{"compound": "Si(100)-(2×1) surface made up of H–Si–Si–OH dimers with all OH groups on one side of the row", "system": "band of the N-C stretch of CH2 bonded to C and N (mixed with the N-C stretch of CH3 bonded to N; skeletal bend at Hf bonded to three N and O; one mode per cell) at the reacting site after the step O-H* + Hf(NEtMe)4 → O-Hf(NEtMe)3* + HNEtMe, lateral cell size 1.2 nm²", "method": "rev-vdW-DF2", "remark": "the product may have lower forms", "harmonic normal-mode frequency [cm-1]": 1131}